First-principles data

At the r²SCAN level, Ti2Hf2Au2N3 (0001) in P-3m1, no. 164 shows an E_vac − E_F of 3.98 eV.